DFT results

Compound	Space group	System	expt.	Functional	Remark	Result
Ca2CeIr	Cmcm	-	-	HSE03	-	average volume per atom 31.7 A^3/atom
PS₂	P3̄m1	cell parameters taken from AsS₂	-	rev-vdW-DF2	-	bulk modulus 22 GPa
CsSbN₂	Fd3̄m	-	-	r2SCAN0	-	strong-absorption onset (α = 10 μm⁻¹) 3.676 eV; reflectivity at 589 nm 13.11 %; RI at 589 nm 2.135; imaginary part of the refractive index at 589 nm 0.000; RI at 193 nm 2.159; imaginary part of the refractive index at 193 nm 0.815
Cd₂Al	Immm	cell parameters taken from Ag₂Al	-	r2SCAN	doubtful: a control may not isolate what it is meant to, or may not be quite as described	electronic density of states near the Fermi level (within about 0.4 eV) 0.365 states/eV per atom
Ir3Co2	Cmmm	-	-	HSE06	-	net magnetic moment μ 0.86 μB/atom
CdMg₂ZnS₄	P3m1	ordered P3m1 structure with 10% unlike-atom pairs	-	HSE06	-	calculated density 3.248 g/cm³; mean nearest-neighbor separation 2.428 Å; unit-cell parameter a 4.003 Å; length of lattice vector c 26.13 Å
W₃VS₆Se₂	P3m1	-	-	rVV10	-	elastic stiffness c13 12.77 GPa; elastic stiffness c33 56.85 GPa; elastic stiffness c44 12.37 GPa; max. atomic spin moment m_s 0.716 μ_B; Poisson's ratio (Voigt–Reuss–Hill average) 0.246
BaSrZr₂O₆	Amm2	(100)-plane biaxial strain: -2%	-	PBEsol	-	average volume per atom 14.0 A^3/atom
Sr₃N₂ (tristrontium dinitride)	C2/m	ε_[100] = -1.5%, uniaxial	-	r2SCAN	-	maximum first-shell N–neighbour separation r_max 2.979 Å; average transverse strain 0.607 %
Li₂AgTaSeS₃	Cm	ordered Cm structure with 50% unlike-atom pairs	-	PBE0	-	calculated E_g 1.93 eV
Ti3Pt3GeSi2	Imm2	-	-	LDA	-	hole effective mass (harmonic mean over directions) 0.728 mₑ
AgIn₃P₂Te₂	P4̄m2	-	-	SevenNet-l3i5 (machine-learned potential)	without LO-TO splitting	ω_max(Γ) 315 1/cm
KLuO₂	R3̄m	-	-	HSE06	-	calculated E_g 5.56 eV
Ni₄Ag₅Cu	P4/mmm	-	-	MACE-MPA-0 (machine-learned potential)	-	VRH shear modulus G 45.90 GPa; Young's modulus E in the Hill approximation 121.6 GPa; elastic stiffness c11 195.7 GPa; elastic stiffness c12 59.64 GPa; elastic stiffness c13 99.65 GPa; elastic stiffness c33 135.3 GPa
Mn₃Pt	Pm3̄n	-	-	r2SCAN	-	calculated density 9.844 g/cm³; mean nearest-neighbor separation 2.549 Å; unit-cell parameter a 4.952 Å; ⟨d_NN⟩ (Mn site, 14-fold coordination) 2.877 Å
CoAsS (cobalt arsenide sulfide)	Pmn2₁	-	-	WC	doubtful: it includes the strain energy of another functional's geometry	formation energy per atom -0.56 eV atom⁻¹
B1 cadmium monosulfide	-	-	CdS (wurtzite, P63mc): band gap = 2.42 eV (at Γ)	r2SCANh	-	calculated E_g 1.31 eV
BiGaWO₆	P312	-	-	r2SCAN	-	effective mass of electrons 0.74 mₑ
In₃GaAl₆As₆Sb₄	C2	ε_[100] = -1%, uniaxial	-	PET-OMAD-S (machine-learned potential)	-	average volume per atom 26.8 A^3/atom
C2H6Se6	P21/c	-1.5% uniaxial strain along [010]	-	HSE06+D3	-	maximum first-shell C–neighbour separation r_max 1.463 Å; average transverse strain 0.600 %
Bi2InS4I	C2/m	+1.5% biaxial strain in the (001) plane	-	PET-MAD-S 1.6 (machine-learned potential)	-	energy difference ΔE with respect to the unstrained lattice 2.940 meV/atom; half-trace of the in-plane stress tensor (compression negative) 1.133 GPa
chalcopyrite copper aluminum selenide	-	ε_[001] = +1%, uniaxial	unstrained CuAlSe2 (I-42d): band gap = 2.72 eV (298 K, direct)	LDA	-	calculated direct gap E_g,dir 0.865 eV
Cs₂RbTaS₂Se₂	Ccc2	-	-	PET-OMat-S (machine-learned potential)	-	formation energy per atom -1.23 eV atom⁻¹
Ca3PtPd8	R-3m	-	-	PET-OMAD-S (machine-learned potential)	-	formation energy per atom -0.56 eV atom⁻¹